Computed values

- non-crystalline Al2O3 with 7.2 surface OH groups per square nanometer, butyltrihydroxysilane adsorbed, supercell area of 1.11 nm²: transition-state theory on rev-vdW-DF2//r2SCAN+rVV10 (remark: not checked against measurements; one patch of a glass that a learned potential made; the slab has a lower form) Arrhenius desorption activation energy of the intact molecule at 250 °C 1.77 eV, log10 of the first-order rate constant for molecular desorption in s⁻¹ at 150 °C 0.1, log10 of the first-order rate constant for molecular desorption in s⁻¹ at 250 °C 4.1, log10 of the first-order rate constant for molecular desorption in s⁻¹ at 350 °C 6.8, log10 of the first-order rate constant for molecular desorption in s⁻¹ at 450 °C 8.8
- amorphous In-Ga oxide (In:Ga = 3:1), O atom (neighbours In at 2.07 Å (which has 5 O), In at 2.09 Å (6 O), In at 2.14 Å (5 O); 3.36 Å from the defect) at an O vacancy (charge +1; the missing O was bonded to 1 In and 2 Ga; nearest metals Ga at 1.7 Å, In at 2.1 Å, Ga at 2.1 Å, Ga at 3.2 Å and In at 3.2 Å): LAK on r2SCAN geometries (remark: a learned potential made the glass; this form is never the stable one in HSE06) site-projected s spin magnetisation (PAW sphere) 0.006 electrons, α minus β p-electron population in the atom's PAW sphere 0.055 electrons